Calculated properties

At the r²SCAN level, a substitutional Sn impurity at the Cu site in chalcopyrite CuAlS2 (space group I-42d) (1 in 10) shows a total magnetization of the cell of 0.931 μ_B and a maximum local spin moment of 0.202 μ_B.

At the TASK level, a neutral F-site vacancy in RbLiPdF6 (space group P312) (27-atom cell) shows a total magnetization of the cell of 1 μ_B and a maximum local spin moment of 0.676 μ_B.

At the vdW-DF-C09 level, B substituting for Zn in ZnWO4 (space group P2/c) (1 in 4) shows a total magnetization of the cell of 1 μ_B and a maximum local spin moment of 0.684 μ_B.

According to HSE, a substitutional Al impurity at the Ge site (site 2 of 2) in Mg3In2Ge3N8 (space group P-4) (1 in 6) has a total magnetization of the cell of 1 μ_B.